First-principles data

At the r2SCAN+SOC level, the (110) surface of TiRuIrAl in F-43m (12.8 Å film) shows an E_surf of 2.82 J/m². At the r²SCAN level, Mn substituting for Ti in TiS2 in I41/amd (1 in 8) shows a ΔE_sub of 2.34 eV. At the r²SCAN level, ScHfP2 in R-3m shows an E_f of -1.59 eV/atom. At the vdW-DF2 level, a neutral Ti-on-Cu antisite defect (9-fold site) in Ti3Cu4Si2 in No. 189 (27-atom cell, from the pure elements) (remark: doubtful: it includes the strain energy of another functional's geometry) shows an energy of formation of 1.78 eV. According to vdW-DF-C09, a two-dimensional crystal of GeTe in No. 156 (2 layers) has a cleavage energy Ecl of 0.48 J/m². According to r²SCAN, the (11-20) facet of Zr2N2Te in No. 194 (7.3 Å film) has an E_vac − E_CBM of 4.44 eV. At the r²SCAN level, the (11-20) facet of BaVF6 in No. 166 (3.7 Å film) shows a total magnetic moment per atom of 0.12 μB per atom. At the LDA level, MnPt5 in No. 12 shows a density of states within about 0.4 eV of the Fermi energy of 1.084 states/eV per atom and a maximum site-projected spin moment of 3.496 μB. At the vdW-DF-C09 level, MoOI2Cl2 in P1 (remark: doubtful: the cell and its end members may not have kept one structure) shows an enthalpy of mixing ΔH_mix from the I4 end members MoOCl4 and MoOI4 of 1.810 meV/atom. According to r²SCAN, the (100) surface of BaGa2Ge2 in I4/mmm (8.9 Å film) has a calculated energy band gap of 0.00 eV. At the GW (G0W0@r2SCAN) level, a neutral vacancy on the N sublattice (site 4 of 8) in SnSi5N8 in No. 6 (28-atom cell) shows a calculated max. energy gap near EF of 1.291 eV and a calculated energy separation between the highest filled and lowest empty states of 0.916 eV. At the HISS level, RbSrCl3 in No. 62 shows a calculated energy band gap of 7.36 eV. At the PET-OMat-S (machine-learned potential) level, Ru4Pd2Ni2Si7Ge in Cm shows a V/N of 13.8 Å³/atom. According to PBEsol, Ba2Cu2CoO2SeS in No. 65 has a density of states within about 0.4 eV of the Fermi energy of 0.467 states/eV per atom, an electron spin polarization in an energy window around EF of -54.14 %, a maximum site-projected spin moment of 1.944 μB and an enthalpy of mixing ΔH_mix from the I4/mmm end members Ba2Cu2CoO2S2 and Ba2Cu2CoO2Se2 of 2.448 meV/atom. At the r²SCAN level, a neutral Sr vacancy (site 2 of 2) in Sr3ScIn12 in P4/mmm (32-atom cell) shows a density of states within about 0.4 eV of the Fermi energy of 0.496 states/eV per atom. At the PBEsol level, the (001) facet of Pb2CdS3 in No. 63 (8.7 Å film) shows an ionization potential (IP) of 4.64 eV. At the r²SCAN level, a neutral Al-on-Mg antisite defect (site 3 of 3) in Mg3GaAlN4 in No. 9 (36-atom cell, from the pure elements) shows an energy of formation of 2.16 eV. According to HISS, ZrVSe4 in No. 10 has a total magnetic moment per atom of 0.21 μB per atom. At the MACE-MPA-0 (machine-learned potential) level, a neutral Ni vacancy (next to 2 In, 6 Ni and 3 Sb) in Ni6In2BiSb in P-6m2 (30-atom cell, from the pure elements) shows an energy of formation of 0.16 eV. At the GAM level, a substitutional Ag impurity at the Pt site (next to 4 Co, 4 Mn, 2 Ni and 2 Pt) in Mn3Co2Pt2Ni5 in No. 6 (1 in 4) shows a density of states within about 0.4 eV of the Fermi energy of 0.992 states/eV per atom, an electron spin polarization in an energy window around EF of -53.59 %, a net μ_spin per cell of 35.73 μB and a maximum site-projected spin moment of 3.591 μB. According to PBEsol, the (110) facet of CsCl-type NpAs (7.3 Å film) has an E_surf of 1.12 J/m². At the LDA level, Mg4PdAl in No. 97 (remark: doubtful: it includes the strain energy of another functional's geometry) shows an E_f of -0.31 eV/atom. At the HISS level, the (001) facet of YIr4Ge6 in No. 121 (8.9 Å film) shows a density of states within about 0.2 eV of the Fermi energy of 0.223 states/eV per atom. According to LDA, Hf3Ta3ZrV2 in No. 146 has a density of states within about 0.4 eV of the Fermi energy of 1.309 states/eV per atom.